Q: What does PBE+D3(BJ) give for gallium(III) sulfide (P-3m1, no. 164)?
A: The shear modulus (Hill average) is 23.13 GPa, the Young's modulus (Hill average) is 59.36 GPa, the elastic constant C11 is 149.3 GPa, the elastic constant C12 is 49.99 GPa, the elastic constant C13 is 12.89 GPa and the elastic constant C33 is 44.74 GPa.

Task: estimate the PET-OMAD-S (machine-learned potential) result for Ti₃ZrSi₃Ge (Pm, no. 6).
Answer: shear modulus (Hill average) 87.75 GPa and Young's modulus (Hill average) 217.2 GPa

Task: estimate the PET-OMat-S (machine-learned potential) result for Al₄Y₃N₇ (C2/m, no. 12).
Answer: shear modulus (Hill average) 95.53 GPa, Young's modulus (Hill average) 236.8 GPa, Poisson's ratio (Hill average) 0.239, longitudinal speed of sound in a polycrystal 7.583 km/s, transverse speed of sound in a polycrystal 4.440 km/s and elastic Debye temperature 648.0 K

Q: What does PET-MAD-S 1.6 (machine-learned potential) give for Al₃GaB₂N₆ (P3m1, no. 156)?
A: The shear modulus (Hill average) is 117.5 GPa, the Young's modulus (Hill average) is 302.2 GPa, the elastic constant C11 is 368.2 GPa, the elastic constant C12 is 199.4 GPa, the elastic constant C13 is 94.69 GPa and the elastic constant C33 is 609.3 GPa.